Computed values

With DFT (r2SCAN), we obtain for a complex of a B-on-Si substitution and the Li interstitial in low quartz (silica) (0 charge state, C1 symmetry, close to C2) a mean separation of the defect's boron atom from 2 neighbouring oxygen atoms of 1.438 Å and a total magnetic moment (spin contribution) of 0 μ_B.